AlHfTaO₆ (No. 102) | r²SCAN | shear modulus: 123 GPa | E-modulus: 313 GPa
Sc₄C₂SBr (No. 166) | r²SCAN | shear modulus: 72 GPa | E-modulus: 177 GPa